Crystal  Space group  System  Theory  Result
osmium monosilicide  Pm-3m, #221  isolated 0.76 nm thick (111) slab, 9 atomic layers, symmetric Si termination  r2SCAN  relaxed interlayer spacing d_1,2 (layers numbered from the top) 0.849 Å; relaxed interlayer spacing d_2,3 (layers numbered from the top) 0.643 Å; relaxed interlayer spacing d_3,4 (layers numbered from the top) 1.002 Å
Cu2Al3  P-3m1  free-standing 0.41 nm thick (11-20) film, 2 atomic layers  r2SCAN  relaxed interlayer spacing d_1,2 (layers numbered from the top) 2.022 Å
HfAl3  I4/mmm, #139  isolated 0.47 nm thick (112) slab, D022-type, 2 atomic planes  r2SCAN  relaxed interlayer spacing d_1,2 (layers numbered from the top) 2.295 Å